Computed values

## Mo_Si in RhSi(011) (MnP type, Si termination, depth 2.6 Å), indexed with b < a < c
rev-vdW-DF2 results
remark: this method missed its lab check on pure metals
substitution energy (Mo taken from solid Mo, Si returned to solid Si): 2.81 eV